crystal  space group  case  method  remark  result
Zn2Hg2MgTe5(11-20)  R3m  6.7 Å thick layer  HISS  -  E_vac − E_CBM 3.55 eV
TiTa2C3  P-3m1  -  DFT (r2SCAN)  -  DOS within ~0.4 eV of EF 0.296 states/eV per atom
Ni4BaO8  R-3m  tungsten incorporated on the nickel sublattice (site 1 of 2), with 6.25% tungsten  DFT-PBEsol  -  DOS within ~0.4 eV of EF 0.518 states/eV per atom; spin polarization around the Fermi energy 41.48 %; net spin magnetization integrated over the cell 9.978 μ_B; highest spin moment of any atom 0.767 μ_B
Al4Y3Ge2  P31m  gallium incorporated on the germanium sublattice, sublattice concentration 1/6  vdW-DF2  doubtful: it includes the strain energy of another functional's geometry  energy of substitution 0.08 eV